Computed values

- Ti-Au compound Ti5Au4 (No. 129): r2SCAN meta-GGA maximum atomic magnetic moment μ_max 0.80 μB, net magnetization 0.00 T, absolute DOS spin polarization at EF 0.00 %, magnetic energy difference ΔE = E_other − EFM (lowest-energy other order) -9.7 meV per magnetic atom
- GaSiSe (No. 186): HSE06 hybrid DFT calculated VBM–CBM gap 1.57 eV